A B-for-Zn substitution in ZnTe (zinc telluride) ([defect] = 1×10²⁰ cm⁻³, q = +1, ignoring scattering from mobile carriers) was studied in PBEsol (partly with r2SCAN force constants) + T-matrix and Boltzmann transport (remark: the same calculation in r2SCAN missed its lab check on dopants that give free carriers; the defect's scattering is probably a little low), where its 200 K lattice thermal conductivity equals 24.6 W/(m K), its 400 K lattice thermal conductivity equals 12.2 W/(m K) and its 600 K lattice thermal conductivity equals 7.55 W/(m K). Within r2SCAN + T-matrix and Boltzmann transport, Co on In's site in zinc-blende InAs (F-43m) (charge -1, 3 unpaired electrons, no free-carrier scattering, 1e20 defects/cm³) (remark: this method missed its lab check on dopants that give free carriers; the defect's scattering is probably a little low; leaves out scattering by the defect's spin or reorientation; the host's gap nearly or wholly closes in this functional) is found to have a 200 K lattice thermal conductivity of 28.0 W/(m K), a 400 K lattice thermal conductivity of 13.9 W/(m K) and a 600 K lattice thermal conductivity of 8.79 W/(m K). Within HSE06 (partly with r2SCAN force constants) + T-matrix and Boltzmann transport, B replacing N (BN) in α-GaN (charge -1, 1 unpaired electron, no free-carrier scattering, 1e20 defects/cm³, averaged over directions) (remark: the same calculation in r2SCAN missed its lab check on dopants that give free carriers; the defect's scattering is probably a little low; leaves out scattering by the defect's spin or reorientation; the change in the bonds probably reaches beyond the atoms calculated; from a small supercell, whose images affect the defect strongly) is found to have a 200 K lattice thermal conductivity of 122 W/(m K), a 400 K lattice thermal conductivity of 77.2 W/(m K) and a 600 K lattice thermal conductivity of 58.2 W/(m K). Within r2SCAN + T-matrix and Boltzmann transport, La replacing B (LaB) in cubic BN (charge +2, no free-carrier scattering, 1e20 defects/cm³) (remark: this method missed its lab check on dopants that give free carriers; the defect's scattering is probably a little low) is found to have a 200 K lattice thermal conductivity of 308 W/(m K), a 400 K lattice thermal conductivity of 230 W/(m K) and a 600 K lattice thermal conductivity of 205 W/(m K). Within PBEsol (partly with r2SCAN force constants) + T-matrix and Boltzmann transport, Ir replacing C (IrC) in 4H-SiC (4H polytype, quasi-cubic (k) C site, charge -1, Ir relaxed off the site, no free-carrier scattering, 1e20 defects/cm³, averaged over directions) (remark: the same calculation in r2SCAN missed its lab check on dopants that give free carriers; the defect's scattering is probably a little low; from a small supercell, whose images affect the defect strongly) is found to have a 200 K lattice thermal conductivity of 139 W/(m K), a 400 K lattice thermal conductivity of 86.9 W/(m K) and a 600 K lattice thermal conductivity of 66.3 W/(m K). A Rh substitutional (RhSi) in diamond cubic Si (No. 227) (neutral, 1 unpaired electron, 1e20 defects/cm³) was studied in r2SCAN + T-matrix and Boltzmann transport (remark: this method missed its lab check; leaves out scattering by the defect's spin or reorientation; rough, as its electronic state depends on the k-points), where its 200 K lattice thermal conductivity equals 62.8 W/(m K), its 400 K lattice thermal conductivity equals 40.6 W/(m K) and its 600 K lattice thermal conductivity equals 30.8 W/(m K). A N interstitial defect (N(i)) in β-Ga2O3 (No. 12) (neutral, 1 unpaired electron, 1e20 defects/cm³, averaged over directions) was studied in r2SCAN + T-matrix and Boltzmann transport (remark: this method missed its lab check; leaves out scattering by the defect's spin or reorientation), where its 200 K lattice thermal conductivity equals 26.3 W/(m K), its 400 K lattice thermal conductivity equals 12.3 W/(m K) and its 600 K lattice thermal conductivity equals 8.13 W/(m K). P replacing O (PO) in monoclinic HfO2 (No. 14) (threefold O site, charge +1, P relaxed off the site, like an interstitial beside a vacancy, no free-carrier scattering, 1e20 defects/cm³, averaged over directions) was studied in r2SCAN + T-matrix and Boltzmann transport (remark: this method missed its lab check on dopants that give free carriers; the defect's scattering is probably a little low; the host's anharmonic force constants fit less well than usual), where its 200 K lattice thermal conductivity equals 14.4 W/(m K), its 400 K lattice thermal conductivity equals 7.88 W/(m K) and its 600 K lattice thermal conductivity equals 5.61 W/(m K). Within r2SCAN + T-matrix and Boltzmann transport, a Fe interstitial defect (Fe(i)) in m-ZrO2 (charge +3, 3 unpaired electrons, no free-carrier scattering, 1e20 defects/cm³, averaged over directions) (remark: this method missed its lab check on dopants that give free carriers; the defect's scattering is probably a little low; leaves out scattering by the defect's spin or reorientation; the host's anharmonic force constants fit less well than usual) is found to have a 200 K lattice thermal conductivity of 12.4 W/(m K), a 400 K lattice thermal conductivity of 6.86 W/(m K) and a 600 K lattice thermal conductivity of 4.97 W/(m K). Cr replacing Zn (CrZn) in wurtzite ZnO (charge +2, 2 unpaired electrons, no free-carrier scattering, 1e20 defects/cm³, averaged over directions) was studied in HSE06 (partly with r2SCAN force constants) + T-matrix and Boltzmann transport (remark: the same calculation in r2SCAN missed its lab check on dopants that give free carriers; the defect's scattering is probably a little low; leaves out scattering by the defect's spin or reorientation), where its 200 K lattice thermal conductivity equals 63.0 W/(m K), its 400 K lattice thermal conductivity equals 29.6 W/(m K) and its 600 K lattice thermal conductivity equals 18.9 W/(m K). Within HSE06 (partly with r2SCAN force constants) + T-matrix and Boltzmann transport, Zr replacing Ga (ZrGa) in zinc-blende GaAs (No. 216) (neutral, 1 unpaired electron, 1e20 defects/cm³) (remark: the same calculation in r2SCAN missed its lab check; leaves out scattering by the defect's spin or reorientation; from a small supercell, whose images affect the defect strongly) is found to have a 200 K lattice thermal conductivity of 27.3 W/(m K), a 400 K lattice thermal conductivity of 16.4 W/(m K) and a 600 K lattice thermal conductivity of 11.7 W/(m K).